{"compound": "tantalum oxynitride (100)/ZnPtF6(01-12) stack", "method": "r²SCAN+rVV10 with HSE06 band edges", "valence band offset E_v(TaON) − E_v(ZnPtF6) [eV]": 1.25, "conduction band offset E_c(TaON) − E_c(ZnPtF6) [eV]": 0.06}
{"compound": "LaSb5O12(10-14)/indium phosphide (110) stack", "method": "r²SCAN+rVV10 with HSE06 band edges", "valence band offset E_v(LaSb5O12) − E_v(InP) [eV]": -2.47, "conduction band offset E_c(LaSb5O12) − E_c(InP) [eV]": 0.85}
{"compound": "sodium telluride (111)/nickel titanate (0001) stack", "method": "r²SCAN+rVV10 with HSE06 band edges", "valence band offset E_v(Na2Te) − E_v(NiTiO3) [eV]": 0.96, "conduction band offset E_c(Na2Te) − E_c(NiTiO3) [eV]": -0.49}
{"compound": "CaZn2As2(0001)/rhombohedral alumina(0001) stack", "method": "r²SCAN+rVV10 with HSE06 band edges", "valence band offset E_v(CaZn2As2) − E_v(Al2O3) [eV]": 3.34, "conduction band offset E_c(CaZn2As2) − E_c(Al2O3) [eV]": -3.64}
{"compound": "SrTiN2(001)/cubic zinc sulfide (100) stack", "method": "r²SCAN+rVV10 with HSE06 band edges", "valence band offset E_v(SrTiN2) − E_v(ZnS) [eV]": 0.96, "conduction band offset E_c(SrTiN2) − E_c(ZnS) [eV]": -0.52}
{"compound": "SnSb2Te4(0001)/lanthanum zirconate (110) stack", "method": "r²SCAN+rVV10 with HSE06 band edges", "valence band offset E_v(SnSb2Te4) − E_v(La2Zr2O7) [eV]": 1.87, "conduction band offset E_c(SnSb2Te4) − E_c(La2Zr2O7) [eV]": -3.45}
{"compound": "F-43m CuBr(110) on F-43m AlAs(110)", "method": "r²SCAN+rVV10 with dielectric-dependent hybrid r²SCAN band edges", "remark": "not checked against measurements", "valence band offset E_v(CuBr) − E_v(AlAs) [eV]": -0.49, "conduction band offset E_c(CuBr) − E_c(AlAs) [eV]": -0.06}
{"compound": "I-42m Cu2HgGeS4(001) on I4/mmm SnF4(001)", "method": "r²SCAN+rVV10 with HSE06 band edges", "valence band offset E_v(Cu2HgGeS4) − E_v(SnF4) [eV]": 5.05, "conduction band offset E_c(Cu2HgGeS4) − E_c(SnF4) [eV]": 0.59}
{"compound": "HoAuSn(100)/AgCd2GaS4(100) stack", "method": "r²SCAN+rVV10 with HSE06 band edges", "remark": "4f levels left out", "valence band offset E_v(HoAuSn) − E_v(AgCd2GaS4) [eV]": 2.00, "conduction band offset E_c(HoAuSn) − E_c(AgCd2GaS4) [eV]": -0.19}
{"compound": "zinc pyrovanadate (110)/Al5C3N(0001) stack", "method": "r²SCAN+rVV10 with HSE06 band edges", "valence band offset E_v(Zn2V2O7) − E_v(Al5C3N) [eV]": -2.59, "conduction band offset E_c(Zn2V2O7) − E_c(Al5C3N) [eV]": -1.44}
{"compound": "cubic zinc sulfide (110)/ruthenium diarsenide (010) stack", "method": "r²SCAN+rVV10 with HSE06 band edges", "valence band offset E_v(ZnS) − E_v(RuAs2) [eV]": -0.60, "conduction band offset E_c(ZnS) − E_c(RuAs2) [eV]": 1.80}
{"compound": "ScAl3N4(010) [wurtzite (11-20)]/potassium magnesium hydride (110) stack", "method": "r²SCAN+rVV10 with HSE06 band edges", "valence band offset E_v(ScAl3N4) − E_v(KMgH3) [eV]": -0.57, "conduction band offset E_c(ScAl3N4) − E_c(KMgH3) [eV]": 0.86}
{"compound": "copper gallium diselenide (110)/Ga2AsP(112) [zincblende (110)] stack, fit 2", "method": "r²SCAN+rVV10", "remark": "not checked against measurements", "valence band offset E_v(CuGaSe2) − E_v(Ga2AsP) [eV]": 0.23, "conduction band offset E_c(CuGaSe2) − E_c(Ga2AsP) [eV]": -0.59}
{"compound": "hafnium disulfide (0001)/SnSb2Te4(0001) stack", "method": "r²SCAN+rVV10 with HSE06 band edges", "valence band offset E_v(HfS2) − E_v(SnSb2Te4) [eV]": -1.91, "conduction band offset E_c(HfS2) − E_c(SnSb2Te4) [eV]": -0.29}
{"compound": "Cmcm BaZnOS(010) on P-3m1 BaMg2As2(0001)", "method": "r²SCAN+rVV10 with HSE06 band edges", "valence band offset E_v(BaZnOS) − E_v(BaMg2As2) [eV]": -2.22, "conduction band offset E_c(BaZnOS) − E_c(BaMg2As2) [eV]": -0.42}
{"compound": "I41/amd SrCu2O2(100) on R3m MoS2(0001)", "method": "r²SCAN+rVV10 with HSE06 band edges", "valence band offset E_v(SrCu2O2) − E_v(MoS2) [eV]": 0.22, "conduction band offset E_c(SrCu2O2) − E_c(MoS2) [eV]": 1.90}